Simulation summary

At the DFT-r2SCAN level, ScBe2B [Cmcm] shows a bulk modulus of 129 GPa. According to DFT-r2SCAN, Hf4CN3 [I4/mmm] has a shear modulus of 185 GPa and an E of 453 GPa. At the DFT-r2SCAN level, Ba4CaNb2O12Ti [No. 186] shows a magnetic moment of 0.00 μB/atom. At the r2SCAN+rVV10 level, Cs2RbSeTe3V [No. 31] shows a mass density of 4.42 g/cm^3, an energy relative to the most stable decomposition products of 21 meV per atom and a cohesive energy of the solid of 3.25 eV/atom. According to Boltzmann equation in r2SCAN+rVV10, As5In7S3 [No. 160] (temperature: 300, grain: 50) has a directionally averaged lattice thermal conductivity κL at 300 K from the r2SCAN phonon BTE of 7.95 W/mK, a lowest directional κL at 300 K (r2SCAN, phonon BTE) of 7.71 W/mK, a κL,max/κL,min at 300 K (r2SCAN, BTE) of 1.09, an average phonon broadening relative to mode frequency at 300 K from the BTE with the r2SCAN functional of 1.28 %, a relative coherence contribution to the lattice thermal conductivity at 300 K (BTE, r2SCAN) of 1.68 % and an average κ_lat (r2SCAN+vdW, 300 K, grain size 50 nm) of 2.5 W/mK. At the DFT-r2SCAN level, Ir7OsSc8 [No. 221] shows a magnetic moment of 0.00 μB/atom. At the r2SCAN+rVV10 level, LaSTe2 [No. 141] shows a current spin polarization P (majority minus minority) of 0.00 %, a square root of the Fermi-surface average of v_F² of 16.93 10⁵ m/s, a minimum directional plasma frequency of 0.21 eV, a ρλ product of 19.8 10⁻¹⁶ Ω m², a ρλ along the best axis of 13.2 10⁻¹⁶ Ω m² and a largest plasma energy ħω_p along any direction of 7.94 eV. According to a learned potential, on a structure that the potential relaxed and DFT didn't, As3La4 [No. 139] has a volume after relaxation with a machine-learning interatomic potential instead of DFT of 28.83 A^3/atom, a MLFF formation energy E_form of the MLFF-optimised structure without DFT re-optimisation of -1.474 eV/atom and a MLIP energy above competing phases (MLIP-relaxed structure, no DFT relaxation) of 34 meV per atom. According to TASK, As4Ga4SZn [No. 160] has a TASK-calculated energy separation between the lowest direct gap and the fundamental gap of 0.00 eV. According to Boltzmann equation in r2SCAN+U, Cr5O12 [No. 148] (temperature: 300) (remark: without scattering by spins) has an average lattice thermal conductivity at 300 K from the Boltzmann transport equation with r2SCAN+U of 1.21 W/mK, a lattice thermal conductivity along the least conductive direction at 300 K (BTE, r2SCAN+U) of 1.20 W/mK and a κ_lat anisotropy ratio (max/min) at 300 K from BTE calculations using r2SCAN with a Hubbard U correction of 1.02. At the DFT-r2SCAN level, a (110)-oriented ordered Ta0.5Nb0.5Ge0.5Si1.5 surface [No. 99] shows a work function φ of 4.08 eV. At the DFT-r2SCAN level, B2CaO4 [No. 192] shows a magnetic moment of 0.00 μB/atom.